GGA-PBEsol gives a Mo adatom on Hf(0001) (remark: the same calculation in r2SCAN+rVV10 missed its lab check on metal adatoms; functionals disagree on its spin) an adatom adsorption energy E_ads (gas-phase atom as zero, negative if bound) of -4.921 eV. HSE06 (relaxed in HSE06) gives interstitial hydrogen in amorphous indium gallium zinc oxide (In:Ga:Zn = 4:1:1) (174-atom cell, configuration 7, Fermi energy at the conduction band edge, ½H2 reference) (remark: a learned potential made the glass; not checked against measurements; corrected for the glass's own relaxation) a min. E_f over sites (charge state +1) of -1.21 eV. rev-vdW-DF2 predicts that the reaction N2* → 2 N* on Al-terminated Al3Ti(110) has a transition-state N–N bond length for the bond being broken of 1.81 Å, an imaginary frequency of the transition state (magnitude, rigid slab) of 458 1/cm, a Bader charge on the adsorbate in the transition state (net) of -3.26 e and a zero-point vibrational energy correction to the forward reaction barrier of -0.05 eV. ωB97X-D3(BJ) gives the product complex of the gas-phase protolysis Ti(N(CH3)2)4 + CH3OH → Ti(N(CH3)2)3(CH3O) + HN(CH3)2 (singlet) a distance between the Ti and N atoms whose bond is broken in the reaction of 2.42 Å, a MBO(Ti–N) for the bond broken during the reaction of 0.27, a distance between the H and O atoms whose bond is broken in the reaction of 2.71 Å, a MBO(H–O) for the bond broken during the reaction of 0.00, a separation of the titanium and oxygen atoms between which the reaction forms a bond of 1.85 Å and a Mayer bond order of the Ti–O bond formed in the reaction of 0.93. transition-state theory on optB88-vdW//r2SCAN+rVV10 (no better than guessing on published processes) predicts that the initial uptake of tricarbonyl(trimethylenemethane)ruthenium after the inhibitor 3-hexyne (100 Pa; a layer with a one-molecule gap in each cell wherever it stays) on bare Ru(0001) versus amorphous Ta2O5 with 4.7 OH per nm² (precursor at 10 Pa) (remark: r2SCAN+rVV10 missed its lab check on sticking probabilities; first steps on ideal surfaces, not a film's selectivity; one patch of a glass that a learned potential made; the limits are for a further step that takes 1 s or no time; the slab has a lower form; this approach missed its lab check on selectivity; uptake on Ru(0001) is rough; uptake on Ta2O5 may be too low) has a minimum log10 ratio of the uptake rate on Ru(0001) to that on Ta2O5 at 150 °C of -9.9, a minimum log10 ratio of the uptake rate on Ru(0001) to that on Ta2O5 at 250 °C of -8.1, a minimum log10 ratio of the uptake rate on Ru(0001) to that on Ta2O5 at 350 °C of -6.9, an upper limit of log10 of the uptake rate on Ru(0001) over that on Ta2O5 at 150 °C of -8.0, an upper limit of log10 of the uptake rate on Ru(0001) over that on Ta2O5 at 250 °C of -4.0 and an upper limit of log10 of the uptake rate on Ru(0001) over that on Ta2O5 at 350 °C of -2.0. rev-vdW-DF2 predicts that the band of the scissor of SiH2 bonded to Ge and Si (mixed with the scissor of SiH2 bonded to Si; one mode per cell) at the reacting site after the step Si2H6(g) → Si2H5* + H* (at the two atoms of one dimer (bare Si and bare Ge)) on (2×1) reconstruction of clean Si(001) (simulation cell of 2.4 nm²) (remark: not checked against measurements; the product may have lower forms) has an out-of-plane IR intensity per cell of 45 km/mol. r2SCAN+rVV10 predicts that the reaction RuCp2 → Ru(C5H5)* + C5H5* (dissociative adsorption) on Pt(111), with a quarter layer of O in fcc hollows (2×2) (surface supercell of 1.07 nm²) (remark: its electronic state is in doubt) has a ZPE shift of the forward reaction barrier, from the adsorbed state of -0.07 eV, a ZPE correction to the transition state energy, referenced to the separated reactants of -0.08 eV, a zero-point energy correction to the adsorption energy before reaction of -0.01 eV and a ZPE correction to the reaction energy, separated reactants → product of -0.05 eV. RPBE gives interstitial F at the Σ5 (210)[001] symmetric tilt grain boundary in fluorite NiSi2 (one solute atom per 1.30 nm²) (remark: not checked against measurements) a most negative segregation energy from an interstitial site in bulk NiSi2 (negative if segregation is favoured) of -1.95 eV. transition-state theory on optB88-vdW//r2SCAN+rVV10 (no better than guessing on published processes) predicts that the initial uptake of RuO4 after the inhibitor pivalic acid (100 Pa; a full layer wherever it stays) on bare TiN(100) versus amorphous Si3N4 with 4.3 NH2 and 4.3 NH per nm² (precursor at 10 Pa) (remark: r2SCAN+rVV10 missed its lab check on sticking probabilities; first steps on ideal surfaces, not a film's selectivity; one patch of a glass that a learned potential made; the limits are for a further step that takes 1 s or no time; the slab has a lower form; this approach missed its lab check on selectivity; uptake on Si3N4 is rough; uptake on TiN(100) is rough) has a lower limit of the base-10 logarithm of the rate of uptake on TiN(100) relative to that on Si3N4 at 150 °C of 2.8 and an upper-bound log10 uptake-rate ratio TiN(100)/Si3N4 at 150 °C of 13.8. r²SCAN gives a Ga dopant on a Ti site in rutile titanium(IV) oxide (space group P42/mnm, No. 136) a no. of unpaired e⁻ (charge +1) of 0.0, a no. of unpaired e⁻ (charge 0) of 1 and a no. of unpaired e⁻ (charge -1) of 0.0. PBE0-D3(BJ) gives gaseous ReO3I a permanent electric dipole moment of 2.61 D, a HOMO eigenvalue of -8.94 eV, a theoretical HOMO-LUMO energy gap of 5.60 eV, a zero-point correction of 28.0 kJ mol⁻¹, a S° at T = 298 K of 342 J/(mol K) and a harmonic frequency of the mode with the highest IR intensity of 1026 1/cm. RPBE//rev-vdW-DF2 predicts that SiCl2F on Ni-terminated δ-Ni2Si(100), axes b < a < c (remark: the same calculation in rev-vdW-DF2 missed its lab check) has a reaction energy of formation from gaseous HF, SiH4, HCl and H2 of -3.18 eV. DD-PBE0 gives two H sitting in one O vacancy of amorphous In-Ga oxide having In:Ga = 1:2 (averaged across sites) (remark: a learned potential made the glass; not checked against measurements) a minimum one-step diffusion barrier for H hopping between metal neighbors in the 0 charge state of 0.95 eV. rev-vdW-DF2 gives MoO2Br adsorbed on Si-terminated tetragonal MoSi2(112) (remark: this method missed its lab check; the surface itself rearranges) an E_ad (negative = bound) of -4.90 eV and a ΔE_f [Mo(s), HBr(g), H2O(g), H2(g) reference] of -3.18 eV. scalar-relativistic LDA predicts that a pair of neutral Na and Re atoms in vacuum (lowest-lying state found, measured from the free-atom dissociation limit) (remark: not checked against measurements) has a pair potential V(r) at r = 0.25 Å of 7852.1 eV, a pair potential V(r) at r = 0.3 Å of 5002.3 eV, a pair potential V(r) at r = 0.35 Å of 3329.7 eV, a pair potential V(r) at r = 0.4 Å of 2309.8 eV, a pair potential V(r) at r = 0.45 Å of 1650.2 eV and a pair potential V(r) at r = 0.5 Å of 1198.4 eV. ωB97M(2)//PBE0-D3(BJ) gives the gas-phase reaction Hf(NiPr2)4 → Hf(NHiPr)(NiPr2)3 + propene (remark: not checked against measurements) a ΔrH(298 K) of 28.8 kJ mol⁻¹. ωB97M-V//ωB97X-D3(BJ) gives gaseous YCp2⁻ (anion of: bis(cyclopentadienyl)yttrium) (remark: spin-contaminated) a lowest-energy spin multiplicity of 1. r2SCAN-D4//ωB97X-D3(BJ) gives the gas-phase dissociation MgHEt → MgH + C2H5 (remark: not checked against measurements) a dissociation energy at 0 K of 2.09 eV. DD-r2SCAN predicts that an Os dopant on an Al site in α-aluminum(III) oxide (space group R-3c, No. 167) (total magnetic moment 2 μB for q = +1 and 1 μB for q = 0) has a ΔQ in the one-dimensional configuration coordinate diagram (+1/0) of 0.99 amu^½ Å and a maximum ionic displacement between the +1 and 0 charge states of 0.10 Å. r2SCAN on HSE06 geometries predicts that a Cu dopant on a Si site in zinc-blende SiGe (an ordered alloy, charge 0, spin 1/2, about Cs symmetry, nucleus: Ge with 1 Cu at 2.39 Å and 3 Si at 2.39 to 2.40 Å, with the most spin) (remark: not the lowest state that a search found; not HSE06's ground state; probably depends on the cell's size; a mean over unlike nuclei or directions; sensitive to the k-mesh) has an atomic spin population (Voronoi partitioning) of 0.183 electrons. scalar-relativistic PBE0 gives a pair of neutral He and In atoms in vacuum (lowest-lying state found, measured from the free-atom dissociation limit) (remark: not checked against measurements) a pair potential V(r) at r = 0.07 Å of 11400.5 eV, a pair potential V(r) at r = 0.1 Å of 6610.8 eV, a pair potential V(r) at r = 0.125 Å of 4561.4 eV, a pair potential V(r) at r = 0.15 Å of 3317.8 eV, a pair potential V(r) at r = 0.2 Å of 1969.7 eV and a pair potential V(r) at r = 0.25 Å of 1279.6 eV. optB88-vdW//rev-vdW-DF2 predicts that the reaction H2* → 2 H* on Al-terminated RuAl(100) precovered with 14.9 F per nm² (A = 1.07 nm²) (remark: the same calculation in rev-vdW-DF2 missed its lab check on clean surfaces' barriers; the surface itself rearranges) has an E_TS − E_IS, with the adsorbed reactant as initial state of 1.68 eV, a transition-state energy relative to the separately adsorbed products of 2.36 eV, a transition-state energy referenced to the vapor-phase reactant of 1.60 eV and a change in transition-state energy from the clean surface, with both energies relative to the gas of 0.74 eV. TASK predicts that V_O near the a-SiO2/a-InGaZnO4 interface, model 2 (depth in a-InGaZnO4 = 2.1 Å, relative to interface 2) (remark: one site in one model; one charge is only metastable; a lower structure may be missing; the same calculation in HSE06 missed its lab check) has a thermodynamic charge-state transition energy (+2/+1) measured from the valence band top of amorphous InGaZnO4 of 3.75 eV. B3LYP-D4/C-PCM gives the second intermediate in the aqueous cleavage of the Ge-Ge bond of GeH2F-GeH3 (a cluster model of germanium) by HF2⁻ (3 further explicit waters, etchant at 1 mol/L, associative path; at this point: with the bond broken and a new group on the center) a Ge–Ge distance to the leaving group of 4.585 Å. PBEsol + Boltzmann transport predicts that Y2Rh3Ge (space group R-3m, No. 166) (remark: the same calculation in r2SCAN missed its lab check) has an electrical resistivity due to phonon scattering at 373 K, current along a of 50.1 micro-ohm cm, a phonon-limited electrical resistivity along c at 373 K of 19.5 micro-ohm cm and a direction-averaged phonon-limited resistivity at 373 K of 32.9 micro-ohm cm. PBEsol ΔSCF on r2SCAN+rVV10 geometries predicts that an O atom (in CO; bonded to C, and to 2 W of the surface) of the adsorbed product of the step Mo(CO)6 → Mo(CO)5* + CO* on W(110) (clean surface) (adsorbate coverage of 0.88 per nm²) (remark: not checked against measurements; the product may have lower forms) has a core-level shift (CLS) of O 1s, after addition of the surface's pre-adsorption work function, with respect to O bound to C in the free hexacarbonylmolybdenum(0) molecule of -2.87 eV. GGA-PBEsol gives the band of the antisymmetric Si-N stretch of NH bonded to two Si (mixed with the bend of NH bonded to two Si; one mode per cell) at the reacting site after the step N-H* + Hf(NMe2)4 → N-Hf(NMe2)3* + HNMe2 on β-Si3N4(0001) with 6.0 NH2 and 6.0 NH per nm² (1.5 nm² cell) (remark: not checked against measurements; the product may have lower forms; rough, from few k-points) an IR intensity per cell summed over both in-plane directions of 190 km/mol. TASK on r2SCAN geometries predicts that crystalline InP (F-43m) containing 6.25 Te_P impurities per hundred P sites (1.2×10²¹ cm⁻³) (neutral dopants in a periodic supercell, lattice constants fixed at the undoped r2SCAN+rVV10 values, without SOC) (remark: not checked against measurements; the sampled k-points may miss some valleys) has a penetration of the Fermi level into the conduction band of the impurity-free host with as many electrons in a uniform positive background of 0.865 eV. r2SCAN+rVV10 on r2SCAN geometries gives an interstitial Ba in organosilicate glass (SiCOH) with a methyl-to-Si ratio of 1 (E_F − E_VBM = E_g/2) (remark: not checked against measurements; the glass is a bond-switching model) a lowest-energy charge state of 2 e. PBEsol ΔSCF on r2SCAN+rVV10 geometries predicts that a C atom (bonded to 3 H and N; one of 4 alike) of intact adsorbed SiMe2(NMe2)2 on amorphous InGaZnO4 surface at a coverage of 6.9 OH per nm² (adsorbate coverage of 0.86 per nm²) (remark: its lab check passed, but had no case like this; one small patch, and a learned potential made the glass; the surface is metastable, as it has a lower form; a bond of the surface opens) has a C 1s BE (vs. E_vac of the adsorbate-free surface, one-point calibration to experiment) of 290.48 eV. r²SCAN gives Sn_Zr at the (0001) I2 stacking fault in zirconium (space group P63/mmc, No. 194) (remark: this method missed its lab check) a Δγ per 1% of sites (dilute random solution estimate) of -21.6 mJ/m². ωB97M-V//ωB97X-D3(BJ) predicts that the gas-phase dissociative ionization e⁻ + GaMe(NCO) → Ga(NCO)⁺ + CH3 + 2 e⁻ (remark: not checked against measurements) has a 0 K thermochemical threshold energy of 10.74 eV.